At the r2SCAN meta-GGA level, the B-Hf pair (B_Si–Hf_Si) in β-Si₃N₄ (charge 0, C1 but nearly Cs symmetry, local vibrational mode: the highest of 3, mostly of atoms other than the defect's B, in a phonon gap) (remark: its lab check passed, but had no case like this) shows a change in harmonic vibrational frequency upon ¹⁵N labeling of one ¹⁴N located 1.70 Å from the B of the defect of -15.5 cm-1.